Simulation summary

rev-vdW-DF2 gives the band of the O-H stretch of weakly hydrogen-bonded OH bonded to Si (the higher in wavenumber of 2 such; 2 modes per cell) at the reacting site before the step O-H* + Ru(EtCp)(dmpd) → O-Ru(EtCp)* + Hdmpd (dmpd = 2,4-dimethylpentadienyl) on SiO<sub>2</sub>(101) (α-cristobalite, 4.9 single silanols/nm²) (supercell cross-section 1.6 nm²) (remark: not checked against measurements) a surface-normal component of the infrared intensity per cell of 6.0 km/mol.